Relaxed structures from a DFT study of the recoil ejection of AlCl from the surface of initially bare α-Al2O3(0001), then modified (O replaced by 2 Cl: 5.1 per nm²); 2 Al-Cl and 1 Cl-Al bonds to the surface and whose Al lies 4.32 Å below the highest atom

They can include metastable forms, forms that only their symmetry keeps from distorting, and reference structures, such as a clean host or a free molecule. Many lattices were held, and may come from another functional. Learned potentials proposed many of the starting structures, and made any amorphous part.

A slab (56 Al, 14 Cl and 77 O atoms), relaxed in r2SCAN with the first 35 atoms held:
147
Lattice="12.5758 0 0 -6.2879 10.891 0 0 0 26.1" pbc="T T F"
Al 0.001 0 2
Al 8.085 1.556 2
Al 3.594 3.112 2
Al -0.897 4.668 2
Al 7.187 6.224 2
Al 2.696 7.78 2
Al -1.796 9.335 2
O 11.002 0.59 2.137
O 1.299 1.069 2.137
O 3.871 1.453 2.137
O 6.511 2.146 2.137
O 9.383 2.625 2.137
O -0.621 3.009 2.137
O 2.019 3.702 2.137
O 4.892 4.181 2.137
O 7.464 4.565 2.137
O -2.472 5.258 2.137
O 0.401 5.737 2.137
O 2.972 6.121 2.137
O 5.612 6.814 2.137
O -4.091 7.293 2.137
O -1.519 7.677 2.137
O 1.121 8.369 2.137
O 3.994 8.848 2.137
O 6.565 9.233 2.137
O -3.37 9.925 2.137
O -0.498 10.404 2.137
O 2.074 10.789 2.137
Al 5.391 1.038 3.002
Al 0.899 2.594 3.002
Al 8.984 4.149 3.002
Al 4.492 5.705 3.002
Al 0.001 7.261 3.002
Al -4.491 8.817 3.002
Al 3.594 10.373 3.002
Al 6.291 3.639 3.128
Al 2.686 0.515 3.292
Al 10.795 2.069 3.267
Al 1.797 5.188 3.275
Al -2.703 6.749 3.29
Al 5.409 8.296 3.303
Al 0.895 9.848 3.263
O 6.783 0.558 4.238
O 9.607 0.934 4.248
O 4.281 0.121 4.306
O -0.215 1.62 4.3
O 2.305 2.11 4.289
O 7.77 3.164 4.273
O 10.375 3.67 4.28
O 0.605 4.033 4.28
O 3.367 4.735 4.259
O 8.722 5.606 4.29
O -1.123 6.29 4.305
O 1.385 6.784 4.261
O 4.205 7.132 4.257
O 6.99 7.835 4.31
O -3.064 8.383 4.27
O -0.284 8.718 4.264
O 2.474 9.403 4.253
O 5.004 9.888 4.271
O -4.758 10.279 4.299
O 5.164 2.583 4.381
O 5.926 5.108 4.387
Al 8.097 1.49 5.103
Al 2.668 7.779 5.122
Al 3.506 3.145 5.22
Al -0.87 4.672 5.161
Al -1.772 9.362 5.165
Al -6.264 10.869 5.185
Al 7.237 6.316 5.462
Al 0.894 2.574 5.644
Al 9.026 4.195 5.589
Al 0.009 7.282 5.607
Al 3.585 10.324 5.584
Al 5.355 0.997 5.679
Al 6.284 3.689 5.746
Al 4.431 5.791 5.668
Al -4.434 8.86 5.667
O 8.391 0.125 6.422
O 11.187 0.408 6.424
O 6.722 2.054 6.381
O 9.166 2.535 6.359
O 4.68 4.11 6.433
O 7.529 4.73 6.386
O 2.892 6.36 6.441
O -1.52 7.959 6.44
O 1.283 8.282 6.445
O 3.778 8.707 6.374
O 1.088 0.969 6.521
O -0.697 3.235 6.493
O 2.177 3.618 6.452
O -2.299 5.107 6.543
O 0.208 5.634 6.458
O 5.73 6.743 6.471
O -4.156 7.268 6.501
O 6.593 9.421 6.493
O -0.644 10.296 6.451
O 3.921 1.738 6.566
O -3.153 9.864 6.565
Al 10.739 1.968 7.128
Al -2.617 6.769 7.206
Al 5.302 8.263 7.294
Al 1.784 5.16 7.464
Al 0.954 9.862 7.549
Al 2.734 0.602 7.627
Al 8.088 1.51 7.633
Al 2.604 7.796 7.654
Al -1.723 9.447 7.747
Al 3.686 3.228 7.847
Al -0.878 4.778 7.783
Al 6.297 10.817 7.795
O 6.976 0.517 8.522
O 9.613 1.566 8.517
O -1.339 6.346 8.472
O -0.514 1.606 8.588
O 2.478 2.14 8.644
O 0.582 4.216 8.594
O 3.229 4.784 8.559
O -0.26 8.896 8.6
O 2.386 9.336 8.552
O 5.223 9.626 8.567
O 4.188 0.019 8.685
O 1.593 6.679 8.733
O 4.113 7.453 8.662
O -4.792 10.636 8.742
Al 0.917 2.617 9.204
Al -0.053 7.292 9.314
Cl -3.197 8.144 9.341
Cl 5.399 2.841 9.352
Al 5.587 0.607 9.585
Al 3.825 9.185 9.555
Al 3.332 6.129 9.71
Cl -2.278 3.983 9.794
Al 10.746 1.807 9.858
Al -4.411 9.854 10.247
Cl 5.398 5.684 10.821
Cl 10.098 0.156 11.11
Cl 0.124 2.275 11.237
Cl 6.615 8.817 11.25
Cl 3.097 7.972 11.264
Cl -0.301 7.078 11.381
Cl 6.232 0.051 11.492
Cl 2.391 4.827 11.495
Cl 2.906 0.113 11.659
Al 4.337 4.855 12.59
Cl 4.976 2.932 13.056
Cl 4.285 6.208 14.178
